DFT results

According to r2SCAN+rVV10, the reaction (O)2Ta(NMe2)3* + H2O → (O)2Ta(NMe2)2(OH)* + HNMe2 (co-reactant's ligand exchange; following O-H* + Ta(NMe2)5 → O-Ta(NMe2)4* + HNMe2 and then O-H* + O-Ta(NMe2)4* → (O)2Ta(NMe2)3* + HNMe2; the grafted Ta is bonded to two O of the surface) on a-SiO₂ slab with a surface OH concentration of 4.1 per nm² (1.45 nm² cell) (remark: this method missed its lab check on barriers; a higher saddle may lie on the way; one patch of a glass that a learned potential made) has an activation barrier (from the adsorbed state) of 0.52 eV, a transition-state energy (relative to the separated reactants) of -0.32 eV, a reverse barrier (from the adsorbed products) of 1.13 eV and an overall barrier (largest rise from any state to a later one, desorption included) of 1.09 eV.